Computed values

r2SCAN predicts that Ru₄Ca₂Sr₂Si₃Ge (I4mm) has a calculated band gap E_g of 0.0 eV.
TASK gives BaAu2SiS3Se (P1) a calculated band gap E_g of 2.3 eV.